WO3 (tungsten(VI) oxide) (Pnma), (010) surface; HSE06, as a correction to r²SCAN+rVV10; HSE06 ionization potential 9.75 eV; E_vac − E_CBM (HSE06, most stable face) 7.06 eV; vs expt.: WO3 (P21/c): electron affinity = 6.4 eV
O4PbTh (21-1) surface (P21/c); HSE06, as a correction to r²SCAN+rVV10; HSE06 ionization potential 7.75 eV; E_vac − E_CBM (HSE06, most stable face) 5.23 eV
As3SbSe6 (10-2) surface (P21/m); HSE06, as a correction to r²SCAN+rVV10 (remark: about 0.4 eV more on a face of like energy); HSE06 ionization potential 5.03 eV; E_vac − E_CBM (HSE06, most stable face) 4.10 eV
Cd2InLiS4 (001) surface (P2/m); HSE06, as a correction to r²SCAN; HSE06 ionization potential 7.07 eV; electron affinity (EA) from the HSE06 hybrid functional 4.95 eV
HgN2O6 (111) surface (Pa-3); HSE06, with the vacuum from r²SCAN+rVV10; HSE06 ionization potential 9.18 eV; E_vac − E_CBM (HSE06, most stable face) 5.35 eV
Cd2Co(BF4)2F6 (P-3), (0001) surface; HSE06, as a correction to r²SCAN+rVV10; HSE06 ionization potential 12.51 eV; E_vac − E_CBM (HSE06, most stable face) 8.83 eV
BaSrZnTeO6 (R-3), (01-12) surface; HSE06, as a correction to r²SCAN+rVV10; HSE06 ionization potential 5.67 eV; electron affinity (EA) from the HSE06 hybrid functional 1.41 eV
CsMg4SbTe3 (P-3m1), (0001) surface; HSE06, as a correction to r²SCAN+rVV10 (remark: about 2.4 eV more on a face of like energy); HSE06 ionization potential 1.47 eV; E_vac − E_CBM (HSE06, most stable face) -0.23 eV
Bi9Ca4CdO30Sb (0001) surface (P3); HSE06, as a correction to r²SCAN+rVV10; HSE06 ionization potential 8.90 eV; E_vac − E_CBM (HSE06, most stable face) 6.44 eV
AsSSi (001) surface (P2/m); HSE06, as a correction to r²SCAN+rVV10; HSE06 ionization potential 5.39 eV; electron affinity (EA) from the HSE06 hybrid functional 3.98 eV
CuF6In (01-12) surface (R-3); HSE06, as a correction to r²SCAN+rVV10; HSE06 ionization potential 11.84 eV; E_vac − E_CBM (HSE06, most stable face) 7.78 eV
α-MoO3 (Pnma), (010) surface; HSE06, as a correction to r²SCAN+rVV10; HSE06 ionization potential 9.59 eV; E_vac − E_CBM (HSE06, most stable face) 6.15 eV; vs expt.: MoO3 (Pnma): ionisation energy = 9.5 eV, electron affinity = 6.4 eV
FHMg5O5 (0001) surface (P-3m1), against: CdTe; HSE06, as a correction to r²SCAN+rVV10; HSE06 ionization potential 9.92 eV; electron affinity (EA) from the HSE06 hybrid functional 6.99 eV
CuF8Nb (001) surface (P21); HSE06, with the vacuum from r²SCAN+rVV10; HSE06 ionization potential 11.78 eV; E_vac − E_CBM (HSE06, most stable face) 7.91 eV
Ag4F5MoNb5O15 (100) surface (P1); HSE06, as a correction to r²SCAN+rVV10; HSE06 ionization potential 9.32 eV
BaBi3Na2O13Tc (0001) surface (R3); HSE06, as a correction to r²SCAN+rVV10; HSE06 ionization potential 7.00 eV; E_vac − E_CBM (HSE06, most stable face) 4.88 eV
MgZrO3 (R3c), (11-20) surface, against: SiC; HSE06, as a correction to r²SCAN; HSE06 ionization potential 8.20 eV; electron affinity (EA) from the HSE06 hybrid functional 1.70 eV
Cs3CuLi2S2Se (001) surface (Pmma); HSE06, as a correction to r²SCAN+rVV10; HSE06 ionization potential 2.99 eV; E_vac − E_CBM (HSE06, most stable face) 0.09 eV
CuRbTe2Zn (001) surface (I-4m2); HSE06, as a correction to r²SCAN+rVV10 (remark: the crystal distorts in a learned potential); HSE06 ionization potential 2.13 eV; electron affinity (EA) from the HSE06 hybrid functional 0.20 eV
TlCl3 (R-3c), (11-26) surface; HSE06, with the vacuum from r²SCAN+rVV10; HSE06 ionization potential 8.86 eV; E_vac − E_CBM (HSE06, most stable face) 6.88 eV
GaV5F24 (P-1), (001) surface; HSE06, as a correction to r²SCAN+rVV10; HSE06 ionization potential 10.41 eV; E_vac − E_CBM (HSE06, most stable face) 8.35 eV
CrNb2O10Si (001) surface (P-4); HSE06, as a correction to r²SCAN+rVV10; HSE06 ionization potential 9.50 eV; E_vac − E_CBM (HSE06, most stable face) 7.45 eV
Ra3Ba4O2(O2)5 (I4/mmm), (001) surface, atoms: as cut; HSE06, as a correction to r²SCAN (remark: from the mean of two faces 0.6 eV apart); HSE06 ionization potential 3.94 eV; electron affinity (EA) from the HSE06 hybrid functional 1.21 eV
Cu3PO4 (copper(I) phosphate) (P-3m1), (0001) surface; HSE06, as a correction to r²SCAN+rVV10; HSE06 ionization potential 5.93 eV; E_vac − E_CBM (HSE06, most stable face) 4.05 eV
CuKPRb (100) surface (Pbcm); HSE06, as a correction to r²SCAN+rVV10; HSE06 ionization potential 1.43 eV; E_vac − E_CBM (HSE06, most stable face) -0.49 eV
CsPrTe2 (10-14) surface (R-3m), against: GaAs; HSE06, as a correction to r²SCAN+rVV10 (remark: 4f levels left out); HSE06 ionization potential 4.75 eV; electron affinity (EA) from the HSE06 hybrid functional 2.84 eV
FGa3O4 (0001) surface (P-3); HSE06, as a correction to r²SCAN+rVV10; HSE06 ionization potential 10.13 eV; electron affinity (EA) from the HSE06 hybrid functional 5.30 eV
FHMg10O11Zn (0001) surface (R-3m), against: CdTe; HSE06, as a correction to r²SCAN+rVV10; HSE06 ionization potential 8.59 eV; electron affinity (EA) from the HSE06 hybrid functional 3.48 eV
B2BaGeO6 (10-14) surface (R-3); HSE06, as a correction to r²SCAN+rVV10; HSE06 ionization potential 7.76 eV; electron affinity (EA) from the HSE06 hybrid functional 1.60 eV
Cd2TeSe (P-4m2), (112) surface; HSE06, as a correction to r²SCAN+rVV10; HSE06 ionization potential 5.88 eV; E_vac − E_CBM (HSE06, most stable face) 4.45 eV
Cd2SiTe4 (110) surface (I-4); HSE06, as a correction to r²SCAN+rVV10 (remark: from the mean of two faces 0.3 eV apart; about 0.5 eV less on a face of like energy); HSE06 ionization potential 5.90 eV; electron affinity (EA) from the HSE06 hybrid functional 4.00 eV
NiTc2O8 (C2/m), (001) surface; HSE06, with the vacuum from r²SCAN+rVV10; HSE06 ionization potential 9.44 eV; E_vac − E_CBM (HSE06, most stable face) 5.27 eV